Calculated properties

Compound & Symmetry & System & Method & Result \\
\hline
CdInPSe & R3m & - & the study of doping limits (r²SCAN, against HSE06's band edges) & n-type doping limit below the CBM -0.56 eV; lowest Fermi level attainable by p-type doping, referenced to the VBM 0.54 eV; min(n-type doping limit below CBM, p-type doping limit above VBM) -0.56 eV \\
CuSe2 & Pnnm & - & DFT (r2SCAN) & shear modulus of elasticity 28 GPa; Young modulus 74 GPa \\
Mg$_2$AgGa$_3$ intermetallic & Pmm2 & (100) face & DFT (r2SCAN) & work function φ 3.54 eV \\
mercury zinc selenide HgZn$_2$Se$_3$ & Cc & - & hybrid DFT (HSE06) & HSE06 hole complexity factor 1.3; smallest principal hole effective mass (HSE06) 0.52 m_0; largest eigenvalue of the HSE06 hole effective mass tensor 0.78 m_0; min[E$_{VB1}$(k) − E$_{VB2}$(k)] for the top two valence bands near the VBM (HSE06) 0.03 eV; assured hole Fermi surface complexity factor (HSE06) 1.3; assured valence-band density of states effective mass at the HSE06 level 0.74 m_0 \\